With LAK on r²SCAN geometries, we obtain for a Ga atom (bonded to 4 O; 2.61 Å from the defect) at interstitial H (charge -1; as a hydroxyl; nearest metals Zn at 2.4 Å, Ga at 2.4 Å, Ga at 2.5 Å, Ga at 2.6 Å and In at 2.7 Å) in amorphous InGaZnO4 of low density (5.53 g/cm³) (remark: such values missed their lab check; a learned potential made the glass; metals trap two of the electrons, and in HSE06 such forms are almost never as stable as charge +1; includes a lasting rearrangement of the glass) a ⁷¹Ga quadrupolar coupling constant C_Q of 16.9 MHz.